DFT-r2SCAN run on B2 TiZn [Pm-3m], (211) surface finished: WF = 4.0 eV
r2SCAN+rVV10 run on Be1 F6 Pd1 [P-1] finished: shear elastic modulus = 24 GPa, elastic modulus = 57 GPa
DFT-r2SCAN run on Co1 Fe2 N1 [C2221] finished: net magnetic moment μ = 0.0 μB/atom
r2SCAN+rVV10 run on Rb4OBr2 [I4/mmm] finished: theoretical density = 3.47 g/cm^3, signed distance to the hull of all other phases (positive above) = 17 meV/atom, cohesion energy = 2.92 eV per atom